Crystal & System & Functional & Remark & Vertical (Franck–Condon) transition level from charge state 0 to -1, above EV of Si [eV] & Ionic relaxation energy in charge state -1 after a vertical transition from charge state 0 [eV] & Vertical (Franck–Condon) transition level from charge state -1 to 0, above EV of Si [eV] & Ionic relaxation energy in charge state 0 after a vertical transition from charge state -1 [eV] & Configuration coordinate displacement ΔQ for the 0/-1 transition [amu^½ Å] \\
\hline
SiO₂ on (001) silicon (model 3) & Si dangling bond (backed by three Si, a model of the Pb1 centre) near the interface, at a depth of 1.1 Å in the Si from interface 1 & HSE06 & one site in one model; this method failed its lab check & 1.37 & 0.29 & 0.63 & 0.45 & 2.9 \\